Within r²SCAN+U, Cu2FeAsO6 (P1) is found to have an electron mass 20° off the [1−11] direction of 7.9 m₀, an electron mass 15° off the [11−1] direction of 20 m₀ and an electron mass 4° off the [1−1−1] direction of 34 m₀.
HfTaCr (Imma) was studied in DFT-r2SCAN, where its average Bader charge of Hf equals 1.18 e, its average Bader charge of Ta equals -0.67 e and its average Bader charge of Cr equals -0.51 e.
Within r²SCAN+rVV10, RbU2Se5 (Immm) is found to have a size of the spin moment per uranium atom with spin-orbit interaction included of 1.58 Bohr magnetons.
Li2CoP2O7 (C2/c) was studied in r²SCAN+U, where its average Bader charge of Li equals 0.91 e, its average Bader charge of Co equals 1.44 e, its average Bader charge of P equals 3.88 e and its average Bader charge of O equals -1.57 e.